B1 AlN by r²SCAN -> density 4.148 g/cm³, mean distance to the nearest neighbour 2.017 Å, lattice constant a 4.034 Å, mean distance from the Al site to its 6 nearest neighbours 2.017 Å [experimental value: a = 4.04 Å (rocksalt); AlN (2H, P63mc): density 3.26 g/cm³]
hexagonal PtVSi (space group #189) by GGA-PBE (remark: not the ground state) -> density 10.54 g/cm³, mean distance to the nearest neighbour 2.450 Å, lattice constant a 6.283 Å, lattice constant c 3.791 Å, mean distance from the Pt site to its 4 nearest neighbours 2.430 Å
orthorhombic Nb2Ca2O7 (space group #36) by GGA-PBEsol -> density 4.435 g/cm³, mean distance to the nearest neighbour 1.977 Å, lattice constant a 3.872 Å, lattice constant b 26.31 Å, lattice constant c 5.556 Å, mean distance from the Ca site to its first shell of neighbours 2.643 Å [experimental value: Nb2Ca2O7 (phase not stated): density 4.496 g/cm³ (from XRD lattice parameters)]
orthorhombic PdPt3Ni2Si3 (space group #38) by GGA-PBEsol -> density 12.33 g/cm³, mean distance to the nearest neighbour 2.380 Å, lattice constant a 3.369 Å, lattice constant b 11.08 Å, lattice constant c 6.443 Å, mean distance from the Ni site to its 11 nearest neighbours 2.673 Å
hexagonal Hf3Si3N8 (space group #174) by r²SCAN -> density 6.479 g/cm³, mean distance to the nearest neighbour 1.824 Å, lattice constant a 8.301 Å, lattice constant c 3.143 Å, mean distance from the Hf site to its 4 nearest neighbours 2.016 Å
trigonal SnHgPb4S6 (space group #164) by GGA-PBE -> density 7.223 g/cm³, mean distance to the nearest neighbour 2.931 Å, lattice constant a 4.183 Å, lattice constant c 20.33 Å, mean distance from the S site to its 6 nearest neighbours 2.951 Å
orthorhombic VWSi2 (space group #25) by GGA-PBE -> density 8.530 g/cm³, mean distance to the nearest neighbour 2.521 Å, lattice constant a 3.036 Å, lattice constant b 3.764 Å, lattice constant c 4.956 Å, mean distance from the Si site to its 6 nearest neighbours 2.540 Å
cubic VSrO3, AFM, alternating (110) planes by GGA-PBEsol -> density 5.597 g/cm³, mean distance to the nearest neighbour 2.062 Å
orthorhombic Co6Cu (space group #63) by GGA-PBEsol -> density 9.059 g/cm³, mean distance to the nearest neighbour 2.289 Å, lattice constant a 6.926 Å, lattice constant b 5.661 Å, lattice constant c 7.800 Å, mean distance from the Cu site to its 10 nearest neighbours 2.351 Å
trigonal Cu2SrSb2 (space group #164) by r²SCAN -> density 6.163 g/cm³, mean distance to the nearest neighbour 2.736 Å, lattice constant a 4.455 Å, lattice constant c 7.184 Å, mean distance from the Cu site to its 4 nearest neighbours 2.596 Å
rhombohedral NaPO3 (space group #167) by DFT-LDA (remark: doubtful) -> density 4.395 g/cm³, mean distance to the nearest neighbour 1.794 Å, mean distance from the P site to its 6 nearest neighbours 1.708 Å [experimental value: NaPO3 (amorphous): density 2.48 g/cm³ (metaphosphate glass)]
cubic Zn2RuTa (space group #225) by GGA-PBE -> density 11.70 g/cm³, mean distance to the nearest neighbour 2.669 Å, lattice constant a 6.165 Å, mean distance from the Ta site to its 8 nearest neighbours 2.669 Å
Ga3PAs2 (space group Cc) by r²SCAN -> density 4.939 g/cm³, mean distance to the nearest neighbour 2.393 Å, lattice constant a 6.848 Å, lattice constant b 11.86 Å, lattice constant c 6.846 Å, β of the conventional cell 109.4 °
hexagonal HfSiO4 (space group #187) by r²SCAN -> density 3.282 g/cm³, mean distance to the nearest neighbour 1.693 Å, lattice constant a 5.801 Å, lattice constant c 9.395 Å, mean distance from the Hf site to its 4 nearest neighbours 1.927 Å [experimental value: HfSiO4 (hafnon, zircon type, I41/amd): density 7 g/cm³]
cubic TiAgTl2F6 (space group #225), +0.5% (001) biaxial strain by GGA-PBE -> density 6.030 g/cm³, mean distance to the nearest neighbour 2.245 Å, shortest distance from F to its first shell of neighbours 1.915 Å, longest distance from F to its first shell of neighbours 1.917 Å, strain normal to the (001) plane -0.420 %
rhombohedral ordered InP0.2As0.4Sb0.4 (space group #160) by r²SCAN -> density 5.427 g/cm³, mean distance to the nearest neighbour 2.671 Å, lattice constant a 4.418 Å, lattice constant c 54.21 Å, mean distance from the In site to its 4 nearest neighbours 2.710 Å
orthorhombic Hf2PbSrO6 (space group #38) by GGA-PBEsol -> density 9.066 g/cm³, mean distance to the nearest neighbour 2.148 Å, lattice constant a 4.122 Å, lattice constant b 8.159 Å, lattice constant c 8.145 Å, mean distance from the Sr site to its 8 nearest neighbours 2.769 Å
cubic SnAg2Mn (space group #225) by GGA-PBEsol -> density 9.149 g/cm³, mean distance to the nearest neighbour 2.842 Å, lattice constant a 6.563 Å, mean distance from the Mn site to its 8 nearest neighbours 2.842 Å
CoCl2 (space group C2/m) by rev-vdW-DF2 (remark: not the ground state) -> density 3.588 g/cm³, mean distance to the nearest neighbour 2.405 Å, lattice constant a 6.123 Å, lattice constant b 3.469 Å, lattice constant c 6.028 Å, β of the conventional cell 110.2 ° [experimental value: CoCl2 (hexagonal, R-3m): density 3.36 g/cm³ (298 K)]
monoclinic AgCoTe4 (space group #14) by GGA-PBEsol -> density 8.101 g/cm³, mean distance to the nearest neighbour 2.577 Å, lattice constant a 6.633 Å, lattice constant b 6.466 Å, lattice constant c 6.475 Å, β of the conventional cell 91.53 °
orthorhombic InPb2PO6 (space group #25) by rev-vdW-DF2 -> density 7.946 g/cm³, mean distance to the nearest neighbour 1.919 Å, lattice constant a 3.842 Å, lattice constant b 7.131 Å, lattice constant c 5.005 Å, mean distance from the P site to its 5 nearest neighbours 1.719 Å
rhombohedral ordered Sn0.5Ge0.5S (space group #166) by GGA-PBEsol -> density 4.997 g/cm³, mean distance to the nearest neighbour 2.735 Å, lattice constant a 3.904 Å, lattice constant c 19.30 Å, mean distance from the S site to its 6 nearest neighbours 2.771 Å
monoclinic ordered Hf0.5Zr0.5NbO4 (space group #12) by GGA-PBE -> density 6.464 g/cm³, mean distance to the nearest neighbour 2.065 Å, lattice constant a 9.775 Å, lattice constant b 6.273 Å, lattice constant c 4.891 Å, β of the conventional cell 91.06 °
trigonal TaZr5C4 (space group #156) by GGA-PBE -> density 7.345 g/cm³, mean distance to the nearest neighbour 2.252 Å, lattice constant a 3.303 Å, lattice constant c 16.39 Å, mean distance from the Zr site to its first shell of neighbours 2.321 Å